Simulation summary

Task: estimate the r2SCAN+D4 result for La2SbI2 (P-3m1, No. 164).
Answer: ρ_calc 5.43 g/cc, E_compound − E_competing phases -36 meV/atom and DOS at EF 0.37 per eV per atom

Q: What does r2SCAN give for LiPdAs (P63/mmc)?
A: The ρ_calc is 6.88 g/cc, the E_compound − E_competing phases is 57 meV/atom, the cohesive energy (E_coh) is 3.41 eV atom⁻¹ and the DOS at EF is 0.37 per eV per atom.

Task: estimate the r2SCAN result for half-Heusler LaPtBi (F-43m).
Answer: ρ_calc 10.77 g/cc, E_compound − E_competing phases -76 meV/atom and DOS at EF 0.01 per eV per atom

Task: estimate the r2SCAN result for CsGaTe2 (Immm, No. 71).
Answer: ρ_calc 4.37 g/cc, E_compound − E_competing phases 44 meV/atom and cohesive energy (E_coh) 2.88 eV atom⁻¹

Task: estimate the r2SCAN+D4 result for TaI2Cl3 (Pmmn).
Answer: ρ_calc 3.93 g/cc and E_compound − E_competing phases 46 meV/atom

Q: What does PBE give for SmScAs (P4/nmm, No. 129)?
A: The ρ_calc is 6.42 g/cc, the E_compound − E_competing phases is -8 meV/atom and the DOS at EF is 0.79 per eV per atom.

Q: What does r2SCAN+U give for Cs3FeF5 (P4/mmm, No. 123)?
A: The ρ_calc is 4.78 g/cc and the E_compound − E_competing phases is 5 meV/atom.

Q: What does r2SCAN give for KCuSc2S4 (Cmcm)?
A: The ρ_calc is 3.30 g/cc, the E_compound − E_competing phases is 7 meV/atom and the cohesive energy (E_coh) is 4.83 eV atom⁻¹.

Q: What does r2SCAN+rVV10 give for Ta3Nb2S2 (I4/mmm, No. 139)?
A: The ρ_calc is 11.02 g/cc, the E_compound − E_competing phases is -9 meV/atom, the cohesive energy (E_coh) is 7.08 eV atom⁻¹ and the DOS at EF is 0.42 per eV per atom.

Task: estimate the r2SCAN result for CaNiRh (Imma, No. 74).
Answer: ρ_calc 6.87 g/cc, E_compound − E_competing phases -47 meV/atom, cohesive energy (E_coh) 4.39 eV atom⁻¹ and DOS at EF 0.69 per eV per atom

Task: estimate the r2SCAN result for GdPtAl (Pnma, No. 62).
Answer: ρ_calc 10.52 g/cc and cohesive energy (E_coh) 5.61 eV atom⁻¹

Task: estimate the PBE result for beta-MoB (Cmcm).
Answer: ρ_calc 8.53 g/cc, E_compound − E_competing phases 11 meV/atom, cohesive energy (E_coh) 6.78 eV atom⁻¹ and DOS at EF 0.47 per eV per atom
As measured, MoB (Cmcm) has a density of 8.5 g/cm³ (β, orthorhombic).

Task: estimate the r2SCAN result for CsFe(CN)3 (R3m, No. 160).
Answer: ρ_calc 3.55 g/cc, E_compound − E_competing phases -2 meV/atom and cohesive energy (E_coh) 5.54 eV atom⁻¹

Q: What does r2SCAN give for Mn4CSe2 (I4_122, No. 98)?
A: The ρ_calc is 5.06 g/cc, the E_compound − E_competing phases is 370 meV/atom and the cohesive energy (E_coh) is 3.86 eV atom⁻¹.

Q: What does PBE give for Co2SbAs3 (P-1, No. 2)?
A: The ρ_calc is 7.63 g/cc, the E_compound − E_competing phases is 22 meV/atom, the cohesive energy (E_coh) is 3.88 eV atom⁻¹ and the DOS at EF is 0.04 per eV per atom.

Q: What does r2SCAN+rVV10 give for Li3Ca2(CN2)2(N3)3 (C2/m, No. 12)?
A: The ρ_calc is 2.06 g/cc, the E_compound − E_competing phases is 52 meV/atom and the cohesive energy (E_coh) is 4.88 eV atom⁻¹.

Q: What does r2SCAN+rVV10 give for CuTeCl (Pm, No. 6)?
A: The ρ_calc is 4.97 g/cc, the E_compound − E_competing phases is 63 meV/atom, the cohesive energy (E_coh) is 3.05 eV atom⁻¹ and the DOS at EF is 0.25 per eV per atom.

Q: What does PBE give for Tb2TiB6 (P6/mmm, No. 191)?
A: The ρ_calc is 7.29 g/cc and the DOS at EF is 0.33 per eV per atom.

Q: What does r2SCAN give for Rb2SiAs2 (Ibam, No. 72)?
A: The ρ_calc is 3.57 g/cc, the E_compound − E_competing phases is -96 meV/atom and the cohesive energy (E_coh) is 2.96 eV atom⁻¹.

Task: estimate the r2SCAN+rVV10 result for CrB-type ZrNi.
Answer: ρ_calc 7.60 g/cc, E_compound − E_competing phases -65 meV/atom, cohesive energy (E_coh) 5.90 eV atom⁻¹ and DOS at EF 0.48 per eV per atom
In experiments on it, the cohesive energy is 5.88 eV per atom (B33 (CrB type)).

Q: What does r2SCAN+D4 give for GeAs (P-4, No. 81)?
A: The ρ_calc is 5.31 g/cc, the E_compound − E_competing phases is 87 meV/atom and the DOS at EF is 0.27 per eV per atom.
In the lab, GeAs (tetragonal high-pressure phase (distorted NaCl), quenched, I4mm) shows a density of 6.1 g/cm³ (X-ray density).

Task: estimate the r2SCAN result for TlAuUNTe (P4/nmm, No. 129).
Answer: ρ_calc 11.02 g/cc, E_compound − E_competing phases 16 meV/atom, cohesive energy (E_coh) 4.53 eV atom⁻¹ and DOS at EF 0.43 per eV per atom

Task: estimate the r2SCAN+rVV10 result for BiRhS (P2_13, No. 198).
Answer: ρ_calc 9.79 g/cc, E_compound − E_competing phases -77 meV/atom and cohesive energy (E_coh) 4.34 eV atom⁻¹
Experiment gives it a density of 9.88 g/cm³ (pyrite-type derivative, 298 K, X-ray density).

Q: What does r2SCAN give for Rh2CrSn (Fm-3m)?
A: The ρ_calc is 10.24 g/cc, the E_compound − E_competing phases is 31 meV/atom, the cohesive energy (E_coh) is 4.79 eV atom⁻¹ and the DOS at EF is 0.55 per eV per atom.

Task: estimate the PBE result for Li2Si (R-3m, No. 166).
Answer: ρ_calc 1.39 g/cc, E_compound − E_competing phases 39 meV/atom, cohesive energy (E_coh) 2.81 eV atom⁻¹ and DOS at EF 0.18 per eV per atom
Experiment gives Li2Si (C2/m) a density of 1.364 g/cm³.

Task: estimate the r2SCAN result for LiPt7 (Fm-3m).
Answer: ρ_calc 19.26 g/cc, E_compound − E_competing phases -37 meV/atom, cohesive energy (E_coh) 5.44 eV atom⁻¹ and DOS at EF 1.09 per eV per atom

Task: estimate the r2SCAN result for TbAu3Cd3 (Fmm2, No. 42).
Answer: ρ_calc 12.70 g/cc, E_compound − E_competing phases 43 meV/atom and DOS at EF 0.39 per eV per atom

Task: estimate the PBE result for CaAu2 (Fd-3m, No. 227).
Answer: ρ_calc 11.00 g/cc, E_compound − E_competing phases 93 meV/atom, cohesive energy (E_coh) 3.29 eV atom⁻¹ and DOS at EF 0.59 per eV per atom

Task: estimate the r2SCAN result for anatase (TiO2).
Answer: ρ_calc 3.88 g/cc and cohesive energy (E_coh) 6.78 eV atom⁻¹
Experiment gives it a density of 3.89 g/cm³ (anatase) and a cohesive energy of 6.5625 eV per atom (anatase, 0 K).

Q: What does r2SCAN give for half-Heusler LaAuPb?
A: The ρ_calc is 10.30 g/cc, the cohesive energy (E_coh) is 4.27 eV atom⁻¹ and the DOS at EF is 0.01 per eV per atom.

Task: estimate the r2SCAN result for Ag2PbCu2Pd2O8 (Fmmm, No. 69).
Answer: ρ_calc 6.69 g/cc, cohesive energy (E_coh) 3.76 eV atom⁻¹ and DOS at EF 0.318 per eV per atom

Q: What does r2SCAN give for La2GaGe2 (Amm2)?
A: The ρ_calc is 6.58 g/cc, the E_compound − E_competing phases is 10 meV/atom, the cohesive energy (E_coh) is 4.57 eV atom⁻¹ and the DOS at EF is 0.44 per eV per atom.